DFT results

crystal & space group & method & superconducting temperature by anisotropic Eliashberg theory [K] & observed \\
\hline
Ca2TlGa & Fm-3m & anisotropic Eliashberg theory in PBEsol & 0.7 & - \\
GaZrRh$_2$ & I4/mmm, no. 139 & anisotropic Eliashberg theory in PBEsol & 0.0 & - \\
AlZn$_6$Li & Fm$\bar{3}$m, no. 225 & anisotropic Eliashberg theory in PBEsol & 0.9 & - \\
AlPd & P2$_1$3, no. 198 & anisotropic Eliashberg theory in PBEsol & 0.0 & - \\
RhLaGe$_2$ & Cmcm, no. 63 & anisotropic Eliashberg theory in PBEsol & 1.5 & - \\
CaSiH & R-3m & anisotropic Eliashberg theory in PBEsol & 0.0 & - \\
Y$_2$ON & I4$_1$/amd, no. 141 & anisotropic Eliashberg theory in PBEsol & 0.5 & - \\
In$_2$PtBa & Cmcm, no. 63 & anisotropic Eliashberg theory in PBEsol & 0.0 & - \\
NaInPb6 & Fm-3m & anisotropic Eliashberg theory in PBEsol & 3.1 & - \\
MgZn2-type BaNa$_2$ & - & anisotropic Eliashberg theory in PBEsol & 0.0 & - \\
Ru$_2$TaTi & Fm$\bar{3}$m, no. 225 & anisotropic Eliashberg theory in PBEsol & 8.7 & - \\
Pt$_3$Mg & Pm$\bar{3}$m, no. 221 & anisotropic Eliashberg theory in PBEsol & 0.6 & - \\
Ti$_2$NH$_2$ & P$\bar{3}$m1, no. 164 & anisotropic Eliashberg theory in PBEsol & 0.9 & - \\
Al$_2$SrSi$_2$ & P$\bar{3}$m1, no. 164 & anisotropic Eliashberg theory in PBEsol & 0.0 & Al2SrSi2 (122 type): superconducting temperature = 4.6 K (synthesized at high pressure) \\
BaPdHg & P-6m2 & anisotropic Eliashberg theory in PBEsol & 0.0 & - \\
Pd$_5$Ba & P6/mmm, no. 191 & anisotropic Eliashberg theory in PBEsol & 0.1 & - \\